First-principles data

- orthorhombic HfO$_2$ (hafnia) (Pca2$_1$, #29), nitrogen–nitrogen defect pair (N$_\text{O}$–N$_\text{O}$), charge -1, spin 1/2, on the O site with 3 Hf at a mean 2.10 Å and the O site with 4 Hf at a mean 2.18 Å, about C1 symmetry, nucleus: O with 3 Hf at 2.02 to 2.16 Å, 2.71 Å from the atom with the most spin: r²SCAN on HSE06 geometries (remark: this charge is never the stable one; the electron may be partly the host's own) quadrupole coupling eQVzz/h of ¹⁷O 1.74 MHz, net spin on the atom (in its Voronoi cell) 0.032 electrons
- zircon (ZrSiO$_4$), aluminum–aluminum defect pair (Al$_\text{Si}$–Al$_\text{Si}$), charge -1, spin 1/2, about Cs symmetry, nucleus: O with 1 Si at 1.63 Å and 2 Zr at 2.13 to 2.32 Å, 2.79 Å from the atom with the most spin, mean of 2 alike: DD-PBE0 on HSE06 geometries (remark: this charge is never the stable one; the sign means little, as η is near 1) quadrupole coupling eQVzz/h of ¹⁷O 2.82 MHz
- bixbyite yttria, vacancy–vacancy defect pair (v$_\text{O}$–v$_\text{Y}$), charge -2, spin 1/2, on the Y site with 6 O at a mean 2.28 Å, about C1 symmetry, nucleus: O with 4 Y at 2.23 to 2.38 Å, 2.25 Å from the atom with the most spin: DD-PBE0 on HSE06 geometries (remark: the sign means little, as η is near 1) quadrupole coupling eQVzz/h of ¹⁷O -0.80 MHz
- hexagonal lanthana, germanium–germanium defect pair (Ge$_\text{La}$–Ge$_\text{La}$), charge -1, spin 1/2, about C1 symmetry, nucleus: O with 4 La at 2.30 to 2.56 Å, part of the defect, 3.38 Å from the atom with the most spin: r²SCAN on HSE06 geometries (remark: this charge is never the stable one) quadrupole coupling eQVzz/h of ¹⁷O -1.09 MHz, net spin on the atom (in its Voronoi cell) 0.000 electrons
- alpha-Al2O3 (R-3c), Mo on Al's site, charge +2, spin 1/2, about C1 symmetry, nucleus: O with 3 Al at 1.89 to 2.07 Å and 1 Mo at 2.02 Å, 2.02 Å from the atom with the most spin: r²SCAN on HSE06 geometries quadrupole coupling eQVzz/h of ¹⁷O 2.97 MHz, net spin on the atom (in its Voronoi cell) 0.043 electrons
- baddeleyite (zirconium dioxide), niobium–vacancy defect pair (Nb$_\text{Zr}$–v$_\text{O}$), charge -2, spin 1/2, on the O site with 4 Zr at a mean 2.21 Å, about C1 symmetry, nucleus: O with 2 Zr at 2.02 to 2.04 Å and 1 Nb at 2.07 Å, 2.07 Å from the atom with the most spin: DD-PBE0 on HSE06 geometries (remark: the sign means little, as η is near 1) quadrupole coupling eQVzz/h of ¹⁷O 0.84 MHz
- low quartz (silica), aluminum–lithium defect pair (Al$_\text{Si}$–Li$_\text{i}$), charge +1, spin 1/2, about C1 symmetry, nucleus: O with 2 Si at 1.59 to 1.64 Å, 2.58 Å from the atom with the most spin: r²SCAN on HSE06 geometries (remark: HSE06, which gave the structure, may spread the hole too far) quadrupole coupling eQVzz/h of ¹⁷O -4.85 MHz, net spin on the atom (in its Voronoi cell) 0.054 electrons
- wurtzite zinc oxide (P6$_3$mc, #186), iridium at the zinc position, charge 0, spin 3/2, about C3v symmetry, nucleus: O with 4 Zn at 1.96 to 1.98 Å, 5.02 Å from the atom with the most spin, mean of 6 alike: HSE06 (remark: the sign means little, as η is near 1) quadrupole coupling eQVzz/h of ¹⁷O 0.18 MHz, field-gradient asymmetry η 0.91